{"compound": "2L WSSe (SeWS–SWSe, AbA BcB stacking)", "system": "biaxial strain of -2%, stacking sequence read from the bottom up, capital letters denote anions", "method": "optB86b-vdW", "remark": "not checked against measurements; sensitive to the choice of valence shells", "interlayer gap Δz between the interfacial atomic planes [Å]": 3.055}